First-principles data

crystal & space group & system & theory & remark & result \\
\hline
Li$_3$VS$_3$Se & R3m, #160 & - & r²SCAN & doubtful: two programs disagree under PBEsol & average volume per atom 26.6 Å3/atom \\
InSbSSe$_2$ & - & isolated sheet & HSE & doubtful & electron affinity 4.39 eV \\